Simulation summary

Crystal, Symmetry, Case, Theory, Result, experimental value
MgGa2Se4, R3m, -, optB88-vdW, formation energy -0.73 eV/atom, -
TaCoSe5, Cmcm, lattice parameters set to TaCoTe5 values, r²SCAN+rVV10, magnetic moment 0.22 μB/atom, -
Ta6O, C2/m, -, SevenNet-l3i5 (machine-learned potential), volume 16.5 Å³/atom, -
TiSn3S2Se4Te2, P3m1, -, HSE06+D3(BJ), density of states within about 0.4 eV of the Fermi level 0.215 states/eV per atom, -
ZnTe, F-43m, -, SG4, hole mass (harmonic mean over directions) 0.188 m_e, "hole mass 0.6 m_e (zinc blende, single value)"
HoCo3Cu2, P6/mmm, -, PBEsol, spin polarisation near the Fermi level -72.69 %; largest spin moment on one atom 3.614 μB, -
MgHg3Se2Te2, Cmm2, -, r²SCAN0, computed band gap 1.47 eV, -
Hg2Mg3S4Se, R3m, strained +1.5% in shear between [11-20] and [0001], SCAN+rVV10, hole mass (harmonic mean over directions) 0.321 m_e, -
CaInSn, P63/mmc, at a pressure of 2 GPa, HSE06, volume 25.8 Å³/atom, -
Nb2Ni, I4/mcm, -, r2SCAN, volume 15.6 Å³/atom, -
CuAl2PTe2, I-4m2, -, HSE12, computed band gap 1.83 eV, -
Hf6AlGaN, P3m1, -, PET-OMat-S (machine-learned potential), volume 18.4 Å³/atom, -